compound; symmetry; system; functional; remark; result
intermediate of the gas-phase reaction HfCl4 + SiH3OSiOSiH3 → Hf(SiCl(OSiH3)2)Cl3; -; "singlet, with both the old and the new bonds; second reactant: a molecular model of a twofold Si, which is a silylene; surface modeled: silica"; ωB97X-D3(BJ); -; "scissile Hf–Cl bond distance 2.66 angstrom; Mayer bond order of the Hf–Cl bond broken in the reaction 0.44; r(Hf–Si) for the bond made in the reaction 2.93 angstrom; Mayer bond order (MBO) of the Hf–Si bond created during the reaction 0.06; r(Si–Cl) for the bond made in the reaction 2.30 angstrom; Mayer bond order (MBO) of the Si–Cl bond created during the reaction 0.76"
AlH(CH3)Cl(a) → Al(CH3)Cl(a) + H(a) on Al3Sc(111)-Al/Sc; -; -; harmonic transition-state theory on r2SCAN+rVV10//rev-vdW-DF2; the same calculation in rev-vdW-DF2 missed its lab check on barriers; "log10(k1/s⁻¹), forward step, T = 200 °C 13.0; log10(k1/s⁻¹), forward step, T = 300 °C 13.1; log10(k1/s⁻¹), forward step, T = 400 °C 13.0; log10 of the site-normalized backward rate constant in s⁻¹ at unit coverages, 300 °C 9.0; log₁₀ of the surface reaction probability per collision from the gas phase at 300 °C 0.0"
cubic Mo3Si; Pm-3n; O substituting for Mo in an off-center position; r2SCAN + defect scattering theory; not checked against measurements; specific residual resistivity (dilute limit) 23.9 μΩ cm per at.%
Ca/Si co-substituted wurtzite AlN with cation-site fractions of 12.5% Ca and 12.5% Si; -; fully relaxed, single Al36Ca6Si6N48 SQS; HSE; not checked against measurements; "lattice parameter a 3.166 angstrom; c-axis length 5.045 angstrom"
pseudomorphic Ni film on Co(0001); -; -; rev-vdW-DF2; "the same calculation in r2SCAN+rVV10 missed its lab check on wetting; the program warned about an electronic state"; mean adatom binding energy in the first ML, gas-phase atom reference (positive = bound) 5.00 eV
amorphous InGaZnO4 of low density (5.53 g/cm³); -; "O atom (bonded to 1 In, 1 Ga and 1 Zn; 2.86 Å from the defect) at an O vacancy holding one H (charge -1; as H on metal; the missing O was bonded to 1 In and 2 Ga; nearest metals Ga at 1.6 Å, In at 2.1 Å, Ga at 2.5 Å, Zn at 3.4 Å and In at 3.5 Å)"; r²SCAN; "such values missed their lab check; a learned potential made the glass; metals trap two of the electrons, and in HSE06 such forms are almost never as stable as charge +1; includes a lasting rearrangement of the glass"; "¹⁷O quadrupolar coupling constant C_Q 5.18 MHz; asymmetry parameter η of the electric field gradient tensor 0.68"
W(110) (clean surface); -; "reaction C3H7Si* → C3H7* + Si* at a full inhibitor layer of trichloro(propyl)silane (bound by Si(nPr)Cl3 → SiC3H7* + 3 Cl*; 1.3 per nm²), 1.48 nm² periodic slab model"; transition-state theory on optB88-vdW//r2SCAN+rVV10; "r2SCAN+rVV10 missed its lab check on layers' densities and losses; the product can fall back, so it assumes a further step that takes 1 s; the products may lie far above their lowest places"; "common logarithm of the net per-site reaction rate in s⁻¹ at 150 °C, competition from other reactions ignored -15.1; common logarithm of the net per-site reaction rate in s⁻¹ at 250 °C, competition from other reactions ignored -12.2; common logarithm of the net per-site reaction rate in s⁻¹ at 350 °C, competition from other reactions ignored -10.2; common logarithm of the net per-site reaction rate in s⁻¹ at 450 °C, competition from other reactions ignored -8.8"
Si-O bond breaking by acid hydrolysis (H3O⁺, aqueous) in the SiF3-OSi(OH)2F cluster model of SiO2; -; extra explicit waters: 3, etchant: 1 M, mechanism: associative; r2SCAN-D4/SMD//B3LYP-D4; "this method missed its lab check; in ωB97M-V/SMD it lies below a neighboring minimum, so is no barrier from that side; probably too high, as the hydronium must stay beside the bond"; TS3 free energy referenced to the free reactants (H transfer, 25 °C) 54.0 kJ/mol